crystal  symmetry  case  functional  remark  result
K₃ScCl₆  #148  scandium-site lead, 1-in-4 replacement  r²SCAN+rVV10  -  total magnetic moment per cell 1 μB; largest single-site spin moment (m_max) 0.226 μB
BeO  P42/mnm  Pt substituting for Be, 6.25% Pt  WC  -  total magnetic moment per cell 2 μB; largest single-site spin moment (m_max) 1.173 μB
Ca₃NbN₃  #63  neutral calcium vacancy (5-fold site), 28 atoms/cell  r²SCAN+D3(BJ)  doubtful: the moment doesn't fit the electron count, so bands are partly filled on this k-mesh  total magnetic moment per cell 0.667 μB; largest single-site spin moment (m_max) 0.103 μB
MgC₂  #136  magnesium-site chlorine, 1-in-16 replacement  PBEsol+SOC  -  total magnetic moment per cell 0.998 μB; largest single-site spin moment (m_max) 0.311 μB; highest atom-resolved orbital moment m_L in absolute value 0.000 μB
La₂WO₆  #14  oxygen-site chlorine (site 2 of 3), 4.17% Cl-doped  DFT (PBEsol)  -  total magnetic moment per cell 1 μB
γ-TeO₂  -  oxygen-site arsenic (next to 1 Te), 1-in-16 replacement  PBEsol+D3(BJ)  -  total magnetic moment per cell 1 μB; largest single-site spin moment (m_max) 0.372 μB
Mg3CdZn2S6  R3m  P substituting for S (site 5 of 6), 1 in 18  r²SCAN+D3(BJ)  doubtful: the moment doesn't fit the electron count, so bands are partly filled on this k-mesh  total magnetic moment per cell 0.750 μB; largest single-site spin moment (m_max) 0.243 μB
Rb₂CuCl₂Br₂  #14  copper-site silver, 1-in-4 replacement  DFT (PBEsol)  doubtful: the k-mesh, or the interpolation on it, may be too coarse  total magnetic moment per cell 0.000 μB; largest single-site spin moment (m_max) 0.000 μB
filled skutterudite CeRu₄P₁₂  -  neutral antisite phosphorus on the ruthenium sublattice, 34 atoms/cell  r2SCAN meta-GGA  doubtful: the moment doesn't fit the electron count, so bands are partly filled on this k-mesh  total magnetic moment per cell 2.129 μB; largest single-site spin moment (m_max) 0.977 μB
Ba₂OTe  #129  oxygen-site phosphorus, 1-in-8 replacement  AK13  -  total magnetic moment per cell 0.987 μB; largest single-site spin moment (m_max) 0.344 μB
CaY₂ZrO₆  #146  yttrium-site barium (site 2 of 2), 1-in-8 replacement  r²SCAN+D3(BJ)  -  total magnetic moment per cell 1 μB; largest single-site spin moment (m_max) 0.128 μB
CoO8Cl2  -  Br substituting for Cl in a sheet, 1 in 6  MS1  -  total magnetic moment per cell 9 μB; largest single-site spin moment (m_max) 2.722 μB
Rb₂MgMnF₆  #225  neutral magnesium vacancy, 40 atoms/cell  DFT (PBEsol)  -  total magnetic moment per cell 18 μB; largest single-site spin moment (m_max) 4.367 μB
GeO₂  #46  germanium-site bismuth, 1-in-12 replacement  DFT-LDA  -  total magnetic moment per cell 1 μB; largest single-site spin moment (m_max) 0.345 μB
RbBiF₆  #148  neutral fluorine vacancy, 24 atoms/cell  r²SCAN+D3(BJ)  -  total magnetic moment per cell 1 μB; largest single-site spin moment (m_max) 0.168 μB
Cs₄RhO₄  #87  oxygen-site fluorine, 1-in-16 replacement  r2SCAN meta-GGA  not the ground state; doubtful: two programs disagree under PBEsol  total magnetic moment per cell 9 μB
BaH2O7Br2  C2/c  neutral Br vacancy, 24-atom cell  DFT (PBEsol)  -  total magnetic moment per cell 1 μB; largest single-site spin moment (m_max) 0.303 μB
CdZn₃Sn₂O₈  #166  neutral antisite zinc on the tin sublattice, 28 atoms/cell  r²SCAN+D3(BJ)  -  total magnetic moment per cell 2 μB; largest single-site spin moment (m_max) 0.368 μB
β-MnO₂  -  neutral oxygen vacancy, 24 atoms/cell  HSE06 hybrid DFT  -  total magnetic moment per cell 0.000 μB; largest single-site spin moment (m_max) 3.091 μB
Ga₃AlP₂Sb₂  #5  neutral antisite gallium on the antimony sublattice, 32 atoms/cell  DFT-LDA  doubtful  total magnetic moment per cell 0.005 μB
Be₂Zn₅S₄Se₃  #160  selenium-site bismuth (site 1 of 3), 1-in-9 replacement  optPBE-vdW  doubtful: the moment doesn't fit the electron count, so bands are partly filled on this k-mesh  total magnetic moment per cell 0.745 μB; largest single-site spin moment (m_max) 0.202 μB
hexagonal LiO  #194  lithium-site beryllium (site 2 of 2), 1-in-16 replacement  DFT-LDA  -  total magnetic moment per cell 1 μB; largest single-site spin moment (m_max) 0.319 μB
UAsS  #139  neutral sulfur vacancy, 30 atoms/cell  r2SCAN meta-GGA  doubtful  total magnetic moment per cell 27.77 μB
InMnVF₆  #149  neutral oxygen interstitial, 27 atoms/cell  DFT (PBEsol)  -  total magnetic moment per cell 19 μB; largest single-site spin moment (m_max) 4.263 μB